Computed values

We ran r²SCAN+SOC on BaGeP2 (C2/c) and found that its valence spin splitting is 0.00 meV, its valence spin splitting coefficient α is 0.00 eV Å, its conduction spin splitting is 0.00 meV and its conduction spin splitting coefficient α is 0.00 eV Å.
We ran r²SCAN+SOC on La3Ag3Sb4 (I-43d) and found that its valence spin splitting is 2 meV and its conduction spin splitting is 0.00 meV.
We ran r²SCAN+SOC on Cd4ZnO5 (R3m) and found that its valence spin splitting is 5 meV, its valence spin splitting coefficient α is 0.48 eV Å, its conduction spin splitting is 1 meV and its conduction spin splitting coefficient α is 0.34 eV Å.
When RbZnSbCl6 (P312) is calculated with r²SCAN+SOC, the valence spin splitting is 15 meV and the conduction spin splitting is 470 meV.
When Fr4TlF5 (I4) is calculated with r²SCAN+SOC, the valence spin splitting is 0.00 meV and the conduction spin splitting is 67 meV.
When LiLa2TaO6 (P2_1/c) is calculated with r²SCAN+SOC, the valence spin splitting is 0.00 meV, the valence spin splitting coefficient α is 0.00 eV Å, the conduction spin splitting is 0.00 meV and the conduction spin splitting coefficient α is 0.00 eV Å.
When Li3AlF6 (C2/c) is calculated with r²SCAN+SOC, the valence spin splitting is 0.00 meV, the valence spin splitting coefficient α is 0.00 eV Å, the conduction spin splitting is 0.00 meV and the conduction spin splitting coefficient α is 0.00 eV Å.
When Sr2Zn2As3 (C2/m) is calculated with r²SCAN+SOC, the valence spin splitting is 0.00 meV, the valence spin splitting coefficient α is 0.00 eV Å, the conduction spin splitting is 0.00 meV and the conduction spin splitting coefficient α is 0.00 eV Å.
When Ag3CuS2 (P1) is calculated with r²SCAN+SOC, the valence spin splitting is 4 meV, the valence spin splitting coefficient α is 0.11 eV Å, the conduction spin splitting is 0.00 meV and the conduction spin splitting coefficient α is 0.11 eV Å.
When RbTlTe5 (Cm) is calculated with r²SCAN+SOC, the valence spin splitting is 0.00 meV, the valence spin splitting coefficient α is 0.20 eV Å and the conduction spin splitting is 4 meV.
We ran r²SCAN+SOC on LaC6N9 (Cmcm) and found that its valence spin splitting is 0.00 meV, its valence spin splitting coefficient α is 0.00 eV Å, its conduction spin splitting is 0.00 meV and its conduction spin splitting coefficient α is 0.00 eV Å.
We ran r²SCAN+SOC on RuSe2 (Pnnm) and found that its valence spin splitting is 0.00 meV, its valence spin splitting coefficient α is 0.00 eV Å, its conduction spin splitting is 0.00 meV and its conduction spin splitting coefficient α is 0.00 eV Å.
When K4AuICl2 (P2/m) is calculated with r²SCAN+SOC, the valence spin splitting is 0.00 meV, the valence spin splitting coefficient α is 0.00 eV Å, the conduction spin splitting is 0.00 meV and the conduction spin splitting coefficient α is 0.00 eV Å.
We ran r²SCAN+SOC on C16H16CdO10S (C2) and found that its valence spin splitting is 0.00 meV and its conduction spin splitting is 0.00 meV.
When Zn2SiO5 (Imm2) is calculated with r²SCAN+SOC, the valence spin splitting is 1 meV and the conduction spin splitting is 0.00 meV.
When Ag2CdSBr2 (Cmc2_1) is calculated with r²SCAN+SOC, the valence spin splitting is 42 meV, the conduction spin splitting is 0.00 meV and the conduction spin splitting coefficient α is 0.05 eV Å.